Computed values

Mg2Zn3O5 in Cm, no. 8, keeping the Cd2Zn3O5 lattice by r2SCAN => computed electronic band gap 1.77 eV [experiment: Zn0.6Mg0.4O (alloy, wurtzite, P63mc): optical gap 4.35 eV (film, 298 K, direct-gap plot, excitonic edge, barrier layer, optical transmittance)]